Calculated properties

According to r2SCAN+D4, Al₄Br₄S₂SeTe (P1) has a hole mass (harmonic mean over directions) of 1.283 m_e and an energy of mixing from Al2SeSBr2 and Al2TeSBr2 in the P-1 structure of 4.692 meV/atom. According to MS-PBEl, AsGePZn (Cc) has a hole mass (harmonic mean over directions) of 0.165 m_e. According to TASK, O₆PdY₂Zn (R3̄) has a hole mass (harmonic mean over directions) of 1.722 m_e. According to DFT (PBEsol), MgSnTe₂ (P3m1) has a hole mass (harmonic mean over directions) of 0.585 m_e, a shear modulus (Hill average) of 11.50 GPa, a Young's modulus (Hill average) of 31.24 GPa, an elastic constant C11 of 57.27 GPa and an elastic constant C12 of 26.13 GPa. According to DFT-LDA, NiO₆SSr (P312) has a hole mass (harmonic mean over directions) of 2.373 m_e, a shear modulus (Hill average) of 68.07 GPa, a Young's modulus (Hill average) of 176.1 GPa, an elastic constant C11 of 292.9 GPa and an elastic constant C12 of 117.4 GPa. According to r2SCAN meta-GGA, Ag2ZnF4 (I-4) (remark: doubtful) has a hole mass (harmonic mean over directions) of 5.828 m_e. According to MS0, O₈SiSn₂Zr (Cmm2) has a hole mass (harmonic mean over directions) of 1.720 m_e. At the WC level, Al₂GaInSb₄ (Cm) shows a hole mass (harmonic mean over directions) of 0.089 m_e. At the vdW-DF3-opt1 level, Ga2Al3As5 (Cm) shows a hole mass (harmonic mean over directions) of 0.160 m_e. At the DFT (PBEsol) level, ScZnPO (P4/nmm) shows a hole mass (harmonic mean over directions) of 0.403 m_e, a shear modulus (Hill average) of 27.14 GPa, a Young's modulus (Hill average) of 74.34 GPa, an elastic constant C11 of 218.0 GPa and an elastic constant C12 of 49.56 GPa. According to r2SCAN+D3(BJ), Br₃ClI₄Se₄ (P1) has a hole mass (harmonic mean over directions) of 0.862 m_e, a highest zone-centre vibration of the computed cell of 272.1 cm⁻¹ and an energy of mixing from SeICl and SeIBr in the P1 structure of 1.8 meV/atom. According to DFT-LDA, CsLiS (P-6m2) (remark: doubtful) has a hole mass (harmonic mean over directions) of 1.392 m_e. According to DFT (PBEsol), GeB2Se4 (I422) has a hole mass (harmonic mean over directions) of 0.359 m_e. According to DFT (PBEsol), Ga₃N₈Sc₅ (Immm) has a hole mass (harmonic mean over directions) of 0.391 m_e, a shear modulus (Hill average) of 141.0 GPa, a Young's modulus (Hill average) of 345.7 GPa, a Poisson's ratio (Hill average) of 0.226 and a longitudinal speed of sound in a polycrystal of 8.633 km/s. According to DFT (PBEsol), Ba₃Hf₂Se₈Sr (C2) (remark: doubtful) has a hole mass (harmonic mean over directions) of 1.734 m_e. At the HSE06+D3(BJ) level, AgAuBr₃Cl (Cc) shows a hole mass (harmonic mean over directions) of 0.834 m_e and an energy of mixing from AgAuCl4 and AgAuBr4 in the C2/c structure of 2.505 meV/atom.